{"formula": "bare m-HfO2(-111) surface", "case": "Hf atom (in Cl3Hf; bonded to 3 Cl, and to 2 O of the surface) of the adsorbed product of the step HfCl4 → HfCl3* + Cl*, coverage 0.76 per nm²", "xc": "r2SCAN+rVV10", "remark": "the product may have lower forms", "shortest bond length Hf-Cl [Å]": 2.31, "longest bond length Hf-Cl [Å]": 2.53, "shortest bond length Hf-O (to the surface) [Å]": 1.95, "longest bond length Hf-O (to the surface) [Å]": 2.04, "height above the adsorbate-free surface's top heavy atom [Å]": 1.3}
{"formula": "a-In-Zn-O (cation ratio In:Zn = 1:3)", "case": "O atom (neighbours Zn at 1.92 Å (which has 4 O), Zn at 2.02 Å (4 O), Zn at 2.04 Å (4 O), In at 2.16 Å (5 O); 2.46 Å from the defect) at interstitial H (charge 0; as H on metal; nearest metals Zn at 1.8 Å, Zn at 1.8 Å, Zn at 2.4 Å, Zn at 3.0 Å and Zn at 3.1 Å)", "xc": "HSE06 on r2SCAN geometries", "remark": "a learned potential made the glass; the structure isn't a minimum in HSE06; this form is never the stable one in HSE06", "isotropic ¹⁷O hyperfine coupling [MHz]": -22.8, "principal ¹⁷O hyperfine value (smallest in size) [MHz]": -4.4, "principal ¹⁷O hyperfine value (middle in size) [MHz]": -4.7, "principal ¹⁷O hyperfine value (largest in size) [MHz]": -59.3}
{"formula": "substitutional Hf on the Mo site in freestanding 2H-MoS2 monolayer", "xc": "rev-vdW-DF2", "remark": "such values missed their lab check", "transition level above valence band (+1/0) [eV]": -0.23, "transition level below conduction band (+1/0) [eV]": 1.96, "transition level relative to the vacuum level (+1/0) [eV]": -6.39, "transition level above valence band (0/-1) [eV]": 0.66, "transition level below conduction band (0/-1) [eV]": 1.07, "transition level relative to the vacuum level (0/-1) [eV]": -5.50}
{"formula": "free-standing (111) slab of polar orthorhombic (Pca21) Hf0.5Zr0.5O2 with 3 cation layers", "case": "polar axis c, Hf and Zr in alternate planes, with 4 H2O taken up on each face per 45 Å² cell", "xc": "LDA on r2SCAN+rVV10 geometries", "remark": "the same calculation in r2SCAN+rVV10 missed its lab check; includes the effect of the field from its faces' net charge", "energy change from the bare film (per H2O taken up, negative if favorable) [eV]": -1.547}